RbCuTe (P4/nmm, tetragonal) by DFT-r2SCAN (remark: doubtful: it includes the strain energy of another functional's geometry) -> formation energy -0.6 eV/atom
Ta₅NbC₆ (C2/m, monoclinic) by SevenNet-0 (machine-learned potential) -> formation energy -0.6 eV/atom
Na8TeSeO10 (P1) by MACE-MPA-0 (machine-learned potential) -> formation energy -1.5 eV/atom
rutile-type zirconia by DFT-PBEsol -> formation energy -3.5 eV/atom [expt.: ZrO2 (monoclinic, P21/c): formation enthalpy -1101 kJ/mol]
Na3Li3CdBr8 (C2/m) by r2SCAN+D3(BJ) (remark: doubtful: it includes the strain energy of another functional's geometry) -> formation energy -1.8 eV/atom
In₂GaSb₃ (P3m1, trigonal) by DFT-r2SCAN (remark: doubtful: it includes the strain energy of another functional's geometry) -> formation energy -0.2 eV/atom
W2S3Se (Pmc21), sheet, 1 layer by optB88-vdW (remark: doubtful: it includes the strain energy of another functional's geometry) -> formation energy -0.8 eV/atom
La2BC3 (Amm2) by SevenNet-0 (machine-learned potential) -> formation energy -0.2 eV/atom
W2CrMoO12 (Imm2) by DFT-PBEsol -> formation energy -1.9 eV/atom
TiTa₇Al₂C₆ (P3m1, trigonal) by r2SCAN+rVV10 (remark: doubtful: it includes the strain energy of another functional's geometry) -> formation energy -0.7 eV/atom
MgCo2 (P63/mmc) by DFT-r2SCAN (remark: doubtful: it includes the strain energy of another functional's geometry) -> formation energy 0.0 eV/atom
Sn3PbSSe2Te (Pmmm) by DFT (LDA) -> formation energy -0.4 eV/atom